Calculated properties

crystal; space group; system; method; result; measured
Eu2MgF6 (europium magnesium fluoride); I4/mmm; -; DFT-r2SCAN; volume 13.2 Å³ per atom; -
Mn3P3N8; R-3m; -; DFT-PBE; volume 8.5 Å³ per atom; -
ordered Na2.5Li0.5Sb; P-6m2; -; DFT-r2SCAN; "density 2.76 g/cm³; energy relative to the most stable decomposition products 13 meV atom⁻¹; E_coh per atom 2.10 eV/atom"; -
ScNbAs2 (scandium niobium arsenide); P63/mmc; spin polarisation off; DFT-r2SCAN; bulk modulus B 123 GPa; -
CoFeF6; P21/c; -; r2SCAN+U; magnetization M 0.00 μ_B/atom; -
Li5GeN3; Imm2; -; DFT-r2SCAN; volume 9.0 Å³ per atom; -
MgGeO2(OH)2; P21/c; -; r2SCAN+rVV10; volume 7.7 Å³ per atom; -
intermetallic SrPt; Pnma; -; DFT-r2SCAN; volume 26.4 Å³ per atom; -
PdPtTe4 (palladium platinum telluride); P-3m1; -; DFT-r2SCAN; volume 25.4 Å³ per atom; -
LiNi3B; Pm-3m; -; DFT-r2SCAN; volume 10.7 Å³ per atom; -
Eu2HIF2; P-3m1; -; DFT-r2SCAN; formation energy from the elements -2.67 eV/atom; -
GeC3P; C2/m; -; r2SCAN+rVV10; formation energy from the elements 0.21 eV/atom; -
Cd3BeS4 (cadmium beryllium sulfide); Cmcm; -; DFT-HSE06; calculated Eg (direct) 2.84 eV; -
AlVO4 (aluminum vanadium oxide); C2221; -; r2SCAN+U; volume 19.9 Å³ per atom; -
Pb2ZnWO6 (lead zinc tungsten oxide); Cm; -; DFT-HSE06; calculated Eg (direct) 3.44 eV; -
LiLa(CN2)2; P21/m; -; DFT-r2SCAN; bulk modulus B 82 GPa; -
C3PO2; P1; -; r2SCAN+rVV10; "density 2.37 g/cm³; E_coh per atom 6.33 eV/atom; D(EF) 0.001 per eV per atom"; -
CsCuS (cesium copper sulfide); Pnma; -; DFT-PBE; magnetization M 0.00 μ_B/atom; -
Na2FeAuAs2 (sodium iron gold arsenide); P-4m2; -; DFT-r2SCAN; "density 6.12 g/cm³; energy relative to the most stable decomposition products 67 meV atom⁻¹; E_coh per atom 3.02 eV/atom"; -
Mn3O4Br; P4/nmm; -; DFT-PBE; volume 17.2 Å³ per atom; -
LiMn2N3 (lithium manganese nitride); Cmc21; -; DFT-r2SCAN; formation energy from the elements -0.43 eV/atom; -
RbAlGe2O6; P-31m; -; r2SCAN+rVV10; volume 14.1 Å³ per atom; -
perovskite CaMnO3; Pnma; -; r2SCAN+U fit to orders, Monte Carlo; T_N (fit to magnetic configurations) 48 K; Néel temperature = 120 K (perovskite, approximate value)
double perovskite La2CoFeO6; P21/c; -; DFT-r2SCAN; "largest atomic magnetic moment 3.77 Bohr magnetons; saturation magnetic polarisation Js 0.49 T; modulus of the electron spin polarization P(EF) 43 %; ferromagnetic stabilization energy relative to the lowest competing magnetic order 40 meV per magnetic atom"; -